Computed values

| Formula | Space group | Method | Result |
|---|---|---|---|
| ordered LaNi2Ge0.5Si1.5 | P-4m2 | DFT-r2SCAN | plasma frequency 4.31 eV; rms Fermi velocity 4.21 ×10⁵ m/s; resistivity times mean free path 11.8 ×10⁻¹⁶ Ω m²; lowest plasma frequency 2.92 eV; highest plasma frequency 4.86 eV; resistivity times mean free path along best axis 9.45 ×10⁻¹⁶ Ω m² |
| CdRbCs2F6 | Fm-3m | DFT-r2SCAN | plasma frequency 1.21 eV; rms Fermi velocity 1.50 ×10⁵ m/s; resistivity times mean free path 51.2 ×10⁻¹⁶ Ω m²; spin polarisation of current -100 % |
| CoFe3 | Cmmm | DFT-r2SCAN | plasma frequency 6.53 eV; rms Fermi velocity 6.71 ×10⁵ m/s; resistivity times mean free path 9.72 ×10⁻¹⁶ Ω m²; lowest plasma frequency 6.48 eV; highest plasma frequency 6.61 eV; resistivity times mean free path along best axis 8.89 ×10⁻¹⁶ Ω m² |
| GaAuLa | C2/m | DFT-r2SCAN | plasma frequency 3.50 eV; rms Fermi velocity 4.52 ×10⁵ m/s; resistivity times mean free path 20.4 ×10⁻¹⁶ Ω m²; lowest plasma frequency 2.97 eV; highest plasma frequency 3.82 eV; resistivity times mean free path along best axis 17.1 ×10⁻¹⁶ Ω m² |
| PtSc3 | Cmcm | DFT-r2SCAN | plasma frequency 2.20 eV; rms Fermi velocity 2.19 ×10⁵ m/s; resistivity times mean free path 24.5 ×10⁻¹⁶ Ω m²; lowest plasma frequency 1.16 eV; highest plasma frequency 2.63 eV; resistivity times mean free path along best axis 18.0 ×10⁻¹⁶ Ω m² |
| CsNiS | C2/m | r2SCAN+rVV10 | plasma frequency 2.43 eV; rms Fermi velocity 4.53 ×10⁵ m/s; resistivity times mean free path 37.9 ×10⁻¹⁶ Ω m²; lowest plasma frequency 0.17 eV; highest plasma frequency 4.15 eV; resistivity times mean free path along best axis 13.0 ×10⁻¹⁶ Ω m² |
| VCe2Tl3Se6 | C2/m | r2SCAN+rVV10 | plasma frequency 0.59 eV; rms Fermi velocity 0.51 ×10⁵ m/s; resistivity times mean free path 135 ×10⁻¹⁶ Ω m²; lowest plasma frequency 0.08 eV; highest plasma frequency 0.99 eV; resistivity times mean free path along best axis 51.5 ×10⁻¹⁶ Ω m² |
| GaAgBa | P2_13 | DFT-r2SCAN | plasma frequency 1.60 eV; rms Fermi velocity 3.52 ×10⁵ m/s; resistivity times mean free path 70.5 ×10⁻¹⁶ Ω m² |
| Sn2Pt3Ge2 | C2/m | DFT-r2SCAN | plasma frequency 5.45 eV; rms Fermi velocity 8.28 ×10⁵ m/s; resistivity times mean free path 14.8 ×10⁻¹⁶ Ω m²; lowest plasma frequency 4.06 eV; highest plasma frequency 6.63 eV; resistivity times mean free path along best axis 10.5 ×10⁻¹⁶ Ω m² |
| Nb2Ni3Cu | P63/mmc | DFT-r2SCAN | plasma frequency 2.92 eV; rms Fermi velocity 2.43 ×10⁵ m/s; resistivity times mean free path 15.4 ×10⁻¹⁶ Ω m²; lowest plasma frequency 2.85 eV; highest plasma frequency 2.95 eV; resistivity times mean free path along best axis 14.8 ×10⁻¹⁶ Ω m² |
| GaZnPdRh | P4mm | DFT-r2SCAN | plasma frequency 5.55 eV; rms Fermi velocity 7.17 ×10⁵ m/s; resistivity times mean free path 13.2 ×10⁻¹⁶ Ω m²; lowest plasma frequency 4.86 eV; highest plasma frequency 5.87 eV; resistivity times mean free path along best axis 11.3 ×10⁻¹⁶ Ω m² |
| Al4IrEuSi2 | P4/mmm | DFT-r2SCAN | plasma frequency 3.12 eV; rms Fermi velocity 4.72 ×10⁵ m/s; resistivity times mean free path 26.3 ×10⁻¹⁶ Ω m²; lowest plasma frequency 2.61 eV; highest plasma frequency 3.34 eV; resistivity times mean free path along best axis 23.2 ×10⁻¹⁶ Ω m² |
| Sn3PdRu2Sc3 | P-62m | DFT-r2SCAN | plasma frequency 3.61 eV; rms Fermi velocity 3.63 ×10⁵ m/s; resistivity times mean free path 14.7 ×10⁻¹⁶ Ω m²; lowest plasma frequency 2.75 eV; highest plasma frequency 4.91 eV; resistivity times mean free path along best axis 8.16 ×10⁻¹⁶ Ω m² |
| MoWVTa | F-43m | DFT-r2SCAN | plasma frequency 7.53 eV; rms Fermi velocity 6.24 ×10⁵ m/s; resistivity times mean free path 6.23 ×10⁻¹⁶ Ω m² |
| Zn3IrCa2 | P6_3/mmc | DFT-r2SCAN | plasma frequency 4.24 eV; rms Fermi velocity 4.86 ×10⁵ m/s; resistivity times mean free path 14.2 ×10⁻¹⁶ Ω m²; lowest plasma frequency 4.05 eV; highest plasma frequency 4.59 eV; resistivity times mean free path along best axis 12.3 ×10⁻¹⁶ Ω m² |
| PtRuMg4Ge2 | P-6m2 | DFT-r2SCAN | plasma frequency 4.62 eV; rms Fermi velocity 8.37 ×10⁵ m/s; resistivity times mean free path 20.3 ×10⁻¹⁶ Ω m²; lowest plasma frequency 0.53 eV; highest plasma frequency 5.65 eV; resistivity times mean free path along best axis 13.6 ×10⁻¹⁶ Ω m² |